Simulation summary

compound  symmetry  case  theory  remark  result
IrSi (iridium silicide)  Pnma  Br bound to the Ir vacancy, Br coordination: 6 Si + 1 Ir, incl. E_f of the Ir vacancy, μ_Br from Br2(g), μ_Ir from elemental Ir  PBEsol on rescaled r2SCAN geometries  not checked against measurements  solution energy without ZPE correction 3.89 eV; impurity solution energy after r2SCAN zero-point correction 3.91 eV
thermal ALD of NiAl on Al/Ni-terminated NiAl(110) from Ni(acac)2, then AlCl3, then H2  -  doses: 10 Pa for 2 s then 100 Pa for 10 s then 100 Pa for 10 s, with 5 s purges, acac: acetylacetonate  a mean-field microkinetic model on r2SCAN+rVV10//rev-vdW-DF2 (worse than guessing on published processes)  this model missed its lab check; the model has no sink for the precursor's carbon, so any that stays limits growth; saturation is unsure, as dense layers rebuild the surface; no growth of NiAl, with solid Al2O3 favoured; that may be false, as this functional puts deposition too far uphill; not yet steady  net growth per cycle (GPC) of Al at 400 °C 0.022 atoms/nm²; net growth per cycle (GPC) of Ni at 400 °C 0.022 atoms/nm²
interstitial Ag in amorphous InGaZnO4  -  q = +2, mean over supercells  r2SCAN  not checked against measurements; a learned potential made the glass  energy barrier to migrate 10 Å from the most stable site 2.36 eV
Rh  Fm-3m  pair of carbon and oxygen interstitials, 108-site supercell, C–O distance 4.15 Å, no shared host neighbors, C coordinated by 6 Rh and O by 4 Rh  PBEsol on rescaled r2SCAN geometries  not checked against measurements; may not be converged with the cell's size  Eb (positive if bound) 0.025 eV